crystal & symmetry & functional & theoretical least direct gap [eV] \\
\hline
SnSeS & R-3m & rev-vdW-DF2 & 0.50 \\